First-principles data

## pristine W(110), C atom (in C6H5CoO; bonded to H, 2 C and Co; one of 5 alike) of the adsorbed product of the step CoCp(CO)2 → Co(C5H5)(CO)* + CO*, adsorbate coverage of 0.88 per nm²
r2SCAN ΔSCF on r2SCAN+rVV10 geometries results
remark: not checked against measurements; the product may have lower forms
initial-state part of the C 1s shift (relative to C bonded to H, 2 C and Co in gaseous CoCp(CO)2, after adding the adsorbate-free surface's work function): 0.74 eV

## WCl₅ on the (101) face of fluorinated anatase TiO₂ with 5.2 terminal F and 5.2 bridging F per nm², non-dissociative adsorption, θ = 0.86 nm⁻²
r2SCAN+rVV10 results
remark: the gap nearly closes, so it's sensitive to the cell and method
length of the shortest adsorbate-to-surface W-F bond: 2.10 angstrom
largest W-Cl bond length change upon adsorption: 0.045 angstrom

## wurtzite AlN (P63mc), Ru on Al's site, charge -1, spin 1, about C3v symmetry, nucleus: Al with 4 N at 1.88 to 1.90 Å, 5.41 Å from the atom with the most spin, mean of 3 alike
PBEsol on HSE06 geometries results
remark: the ground state is unsure; the isotropic part lacks core polarization
²⁷Al Fermi contact coupling A_iso: 1.52 MHz
²⁷Al anisotropic hyperfine constant b (A∥ = a + 2b): 0.15 MHz

## S adsorbed on clean Ir(100), coverage 6.8 nm⁻², reaction S(g) → S(surface), 1.18 nm^2 surface supercell
RPBE//r2SCAN+rVV10 results
remark: r2SCAN+rVV10 missed its lab check
coverage-averaged reaction energy, 0 → this coverage: -5.12 eV

## cleavage of the Si–O bond by aqueous OH⁻ in the Si(OH)₃-OSi(OSiH₃)₃ cluster model of SiO₂, extra explicit waters: 3, etchant: 1 M, mechanism: associative
PBE0-D3(BJ)/SMD//B3LYP-D4 results
remark: this method missed its lab check
free energy of activation ΔG_act (25 °C, max. rise from reactants or any prior minimum): 59.8 kJ/mol
per-bond log10 TST rate (rate in s⁻¹) for 1 M etchant at T = 25 °C: 2.3

## (2×1) phase of Cl-covered Ge(001), neutral Bi atom on Ge's site, periodic surface cell, 1.28 nm²
r2SCAN+rVV10 results
⟨d(Bi–host)⟩, layer 9: 2.69 angstrom
average Bi–host bond length in the top atomic layer with the site's Cl removed: 2.77 angstrom

## bare Mo(110), band of the C-H stretch of CH3 bonded to Mo and Si (the 2nd highest in wavenumber of 3 such; one mode per cell) at the reacting site before the step F* + SiMe3* → SiMe3F (earlier: SiMe3F dissociates at its bond to F), 1.1 nm² cell
PBEsol results
remark: not checked against measurements
IR intensity per cell from the dynamic dipole normal to the surface: 0.0 km/mol

## α-cristobalite SiO₂(101) with a single-silanol surface concentration of 4.9 × 10¹⁴ cm⁻², reaction Ge-O-H* + SiH3(NiPr2) → Ge-O-SiH3* + HNiPr2 (next cycle's ligand exchange; following O-H* + GeCl4 → O-GeCl3* + HCl and then O-GeCl3* + H2O → O-GeCl2(OH)* + HCl and then O-GeCl2(OH)* + H2O → O-GeCl(OH)2* + HCl and then O-GeCl(OH)2* + H2O → O-Ge(OH)3* + HCl; the grafted Ge is bonded to one O of the surface), slab area 1.63 nm² per cell
r2SCAN+rVV10 results
remark: the saddle covers only a later part of the step; so low a frequency is only rough
TS imaginary frequency (lower bound): 71 1/cm

## Ruddlesden-Popper Sr5Ti4O13 with 2 Ca for Sr in 2 formula units, lowest arrangement found, stress-free, space group Cc
r2SCAN+rVV10 results
remark: not checked against measurements
max. O displacement from ideal site: 0.36 angstrom

## hafnium zirconium oxide HfZrO₄ (Pc, no. 7), La_Zr-Y_Hf complex, polar orthorhombic phase, Hf and Zr in alternate (001) planes, charge -1, spin 1/2, about C1 symmetry, nucleus: Zr with 7 O at 2.03 to 2.31 Å, 2.13 Å from the atom with the most spin
PBEsol on HSE06 geometries results
remark: this charge is never the stable one
site spin magnetisation (Voronoi-cell integration): -0.009 electrons

## Langmuir–Hinshelwood step cyclo[CCHCH₂CHCHCHCHCH](a) + O(a) → cyclo[CCCH₂CHCHCHCHCH](a) + OH(a) over Rh(100)
r2SCAN+rVV10//rev-vdW-DF2 results
remark: the same calculation in rev-vdW-DF2 missed its lab check
Ea relative to separately adsorbed reactants: 1.23 eV

## amorphous InGaO_x (In/Ga = 1/5), O atom (bonded to 1 In and 3 Ga; to 1 In and 2 Ga without the defect; 2.28 Å from the defect) at an O vacancy (charge 0; the missing O was bonded to 3 Ga; nearest metals Ga at 1.4 Å, Ga at 1.8 Å, Ga at 2.2 Å, Ga at 3.4 Å and Ga at 3.4 Å)
r2SCAN results
remark: not checked against measurements; a learned potential made the glass; with the core hole its sign may differ
initial-state contribution to the O 1s binding energy shift from the average over O atoms in the defect-free film: 0.20 eV
initial-state O 1s core-level shift (CLS) from the same atom's binding energy in the pristine structure: 0.32 eV

## gaseous W(NtBu), name: (tert-butylimido)tungsten
G0W0@ωB97X-D3(BJ)//ωB97X-D3(BJ) results
remark: not checked against measurements
electron binding energy of occupied level 1, numbered downward from the highest with degenerate levels taken together: 6.4 eV
electron binding energy of occupied level 2, numbered downward from the highest with degenerate levels taken together: 7.4 eV
electron binding energy of occupied level 3, numbered downward from the highest with degenerate levels taken together: 7.8 eV
electron binding energy of occupied level 4, numbered downward from the highest with degenerate levels taken together: 10.3 eV
electron binding energy of occupied level 5, numbered downward from the highest with degenerate levels taken together: 12.5 eV
electron binding energy of occupied level 6, numbered downward from the highest with degenerate levels taken together: 12.9 eV

## Ge, Al_Ge-N_Ge complex, at the measured lattice, charge -2, Cs symmetry, local vibrational mode: the 2nd highest of 5
r2SCAN results
remark: the cell may be too small
harmonic wavenumber ν̃: 594 1/cm
ω_harm (64-site cell, 1 k-point): 572 1/cm
harmonic vibrational frequency with the defect's ¹⁴N replaced by ¹⁵N: 576 1/cm

## bare Cu(111) surface, one impact of a neutral 25 eV Ne atom, incidence along the surface normal, lateral distance 0.71 Å to one Cu at the top and 1.90 Å to another Cu at the top, slab temperature 0 K
r2SCAN molecular dynamics results
remark: the pseudopotentials make the closest collision's repulsion too low; one trajectory, not a mean
final kinetic energy of the remaining atoms after 533 fs: 3.42 eV
ΔE_pot(t_end = 533 fs): 3.72 eV
cumulative energy removed by heat-bath damping at the end of the run (t = 533 fs): 8.66 eV

## amorphous hydrogenated carbon (a-C:H) containing 36 at.% hydrogen (C₉₆H₅₄ model), reaction C-C + HBr → C-Br + H-C of one molecule with one C-C bond, representative 1.57 Å C–C bond, attacked C with 1 H + 3 C neighbours, leaving C with 4 C at 98°, 104°, 121° to the bond
transition-state theory on r2SCAN+rVV10 results
remark: not checked against measurements; the glass is a bond-switching model; the highest of 2 saddles; rough, as the saddle's unstable mode wasn't resolved; the product is barely a minimum; no tunnelling or back reaction
decadic logarithm of the kinetic prefactor in s⁻¹ with the zero-point vibrational term at 25 °C: 10.5
log₁₀ k (k in s⁻¹, from the reactant complex, 400 °C): -9.0
log₁₀ of the pseudo-first-order rate constant per bond in s⁻¹, in equilibrium with gas at 1 bar and 400 °C: -27.7
decadic logarithm of the kinetic prefactor in s⁻¹ with the zero-point vibrational term at 400 °C: 11.5
log₁₀ k (k in s⁻¹, from the reactant complex, 900 °C): 0.0
log₁₀ of the pseudo-first-order rate constant per bond in s⁻¹, in equilibrium with gas at 1 bar and 900 °C: -14.0

## orthorhombic (Pca2_1) Hf₀.₅Zr₀.₅O₂(001) ferroelectric capacitor with Ta-terminated TaN(111) electrodes at zero bias, 8 cation planes thick, ordered alloy, rock-salt TaN strained to fit the film, abrupt single-domain model, polarization counted from cubic fluorite, with 1/2 O removed and 1/2 F added for each outermost cation at its top interface, polarized away from the top interface
RPBE on r2SCAN+rVV10 geometries results
remark: not checked against measurements; an electrode reconstructed in the reference capacitor; includes any change in the interface's reconstruction
energy change from the stoichiometric interface (relative to O2 and F2 at 0 K, uncorrected): 0.99 eV per O replaced

## gaseous SeO2Br, name: bromodioxoselenium
G0W0@ωB97X-D3(BJ)//ωB97X-D3(BJ) results
remark: not checked against measurements
electron binding energy of occupied level 13, numbered downward from the highest with degenerate levels taken together: 16.0 eV
electron binding energy of occupied level 14, numbered downward from the highest with degenerate levels taken together: 16.2 eV
electron binding energy of occupied level 15, numbered downward from the highest with degenerate levels taken together: 20.7 eV
electron binding energy of occupied level 16, numbered downward from the highest with degenerate levels taken together: 21.4 eV
electron binding energy of occupied level 17, numbered downward from the highest with degenerate levels taken together: 25.6 eV
electron binding energy of occupied level 18, numbered downward from the highest with degenerate levels taken together: 30.1 eV

## Al₈SbAs₇ (F4̄3m, no. 216), Ag_Al, ordered-alloy host, Wyckoff position 16e, coordinated by 4 As atoms (mean bond length 2.48 Å)
HSE06 results
remark: may be too deep; less sure for a partly filled d or f shell
(0/−1) defect level above the top of the valence band: 0.37 eV
(0/−1) defect level below the bottom of the conduction band: 1.29 eV
(−1/−2) defect level above the top of the valence band: 0.92 eV
(−1/−2) defect level below the bottom of the conduction band: 0.74 eV

## P63mc ZnO containing 2.6×10²¹ cm⁻³ of Tl_Zn substitutional defects (6.25% of Zn sites), periodically doped with neutral impurities, r2SCAN cell parameters from before doping, excluding SOC
r2SCAN results
remark: not checked against measurements
Fermi energy measured from the bottom of the conduction band in the dopant-free host with as many added electrons and a uniform neutralizing background: 1.785 eV

## Me-amd loss from adsorbed Al(Me-amd)I2 on Al-terminated Ni₂Al₃(101̄1), giving adsorbed AlI₂ and adsorbed Me-amd, Me-amd: N,N'-dimethylacetamidinate
RPBE//rev-vdW-DF2 results
remark: this method puts whole depositions too far uphill; an adsorbate has partly split
reaction energy with each species adsorbed separately: -0.87 eV

## m-ZrO₂, Ge_Zr-Nb_Zr complex, charge 0, spin 1/2, about C1 symmetry, nucleus: Zr with 7 O at 2.05 to 2.28 Å, 3.65 Å from the atom with the most spin
r2SCAN on HSE06 geometries results
remark: this charge is never the stable one
site spin magnetisation (Voronoi-cell integration): 0.013 electrons

## baddeleyite-type HfO₂, Lu_Hf-Ti_Hf complex, charge 0, spin 1/2, about C1 symmetry, nucleus: O with 3 Hf at 2.04 to 2.18 Å, 2.74 Å from the atom with the most spin
r2SCAN on HSE06 geometries results
remark: in a test radical the isotropic part was over 25% off the all-electron value
¹⁷O isotropic hyperfine coupling constant: -11.0 MHz
anisotropic part b of the ¹⁷O hyperfine interaction (A∥ = a_iso + 2b): -9.75 MHz

## added Ta atom in a-W₆₄B₂₀N₁₆, initially placed in the largest voids and relaxed, averaged over sites
RPBE on r2SCAN geometries results
remark: not checked against measurements; a learned potential made the glass
incorporation energy with respect to bulk Ta: 0.45 eV

## atomic Br adsorbate on Si-terminated Mo₃Si(110) with a preadsorbed Br density of 7.4 per nm², cell cross-section 1.35 nm^2
rev-vdW-DF2 results
remark: this method missed its lab check on clean surfaces
adsorption energy E_ads (negative = bound): -1.88 eV
coverage-induced change in adsorption energy from the clean surface (positive if weaker): 1.06 eV

## gaseous NF2Cl, name: chlorodifluoroamine
G0W0@ωB97X-D3(BJ)//ωB97X-D3(BJ) results
electron binding energy of occupied level 7, numbered downward from the highest with degenerate levels taken together: 19.0 eV
electron binding energy of occupied level 8, numbered downward from the highest with degenerate levels taken together: 19.6 eV

## gas-phase protolysis Cu(P(CH3)3)(acac) + CH3OH → Cu(P(CH3)3)(CH3O) + Hacac, Hacac: acetylacetone (enol), acac: acetylacetonate
collision-limit rate theory on ωB97M-V//ωB97X-D3(BJ) results
remark: this method missed its lab check on rates; no saddle was found, and the real rate may be far lower
upper bound on log10(reaction probability per collision) at 100 °C (high-pressure limit): -10.6
upper bound on log10(reaction probability per collision) at 200 °C (high-pressure limit): -8.1
upper bound on log10(reaction probability per collision) at 300 °C (high-pressure limit): -6.5
upper bound on log10(reaction probability per collision) at 400 °C (high-pressure limit): -5.4

## the reaction C2H6* → 2 CH3* on Pt(111)
r2SCAN+rVV10//rev-vdW-DF2 results
remark: not checked against measurements
reaction energy with each species adsorbed separately: -0.21 eV

## ZrO₂:Tm (Pca2₁, 6.25% cation-site substitution, 1.56% of O sites vacant for charge balance), unstressed, a single quasi-random Zr₃₀Tm₂O₆₃ supercell, uniform P reversal in which polar and spacer layers trade places
r2SCAN results
remark: not checked against measurements
ferroelectric switching barrier: 32.8 meV per formula unit
E_reversed − E_initial (dopants fixed in place): 14.2 meV per formula unit
spontaneous polarisation along c, taken as half the switched charge: 46.1 μC cm⁻²

## slab of Al₀.₂₅Ga₀.₇₅N with SiO₂-covered polar faces, O atom (bonded to 1 Si at 1.63 Å and 2 Ga at 1.93 to 2.06 Å; 1.8 Å from the defect's centre; 0.6 Å into the amorphous SiO2 from the interface at the metal face (0001) of Al0.25Ga0.75N) at a Ga dangling bond (backed by three N) with added F (charge 0; at the interface at the metal face (0001) of Al0.25Ga0.75N) in a stack
PBEsol ΔSCF on HSE06 geometries results
remark: atoms' shifts narrowly missed their lab check; one small model of the interface; the passivant doesn't stay bonded at the defect; the defect has rebonded away from its first site
O 1s core-level shift relative to the same atom in the defect-free structure: 0.86 eV
O 1s ΔBE, initial-state part (with defect minus without, same atom): 1.13 eV
final-state relaxation contribution to the O 1s BE shift vs. the same atom with no defect: -0.27 eV

## OH-terminated amorphous InGaZnO₄ (6.9 OH nm⁻²), band of the symmetric C-H stretch of CH3 bonded to Al (one mode per cell) at the reacting site before the step O-AlMe(OiPr)* + H2O → O-Al(OH)(OiPr)* + CH4 (earlier: AlMe2(OiPr) monomer binds at O-H and loses Me as CH4), supercell cross-section 1.2 nm²
PBEsol results
remark: not checked against measurements; one small patch, and a learned potential made the glass
IR intensity per cell from the dynamic dipole normal to the surface: 5.4 km/mol

## gas-phase protolysis Ni(CH2CHCH2)Cp + CH3C(O)OH → Ni(CH3C(O)O)Cp + CH3CHCH2
ωB97X-D3(BJ) results
remark: spin-contaminated
molar activation entropy from infinitely separated reactants along the singlet reaction path at 1 bar and 298 K: -164.2 J/(mol K)
ZPE contribution to ΔH‡ relative to the separated reactants on the singlet surface: -13.4 kJ/mol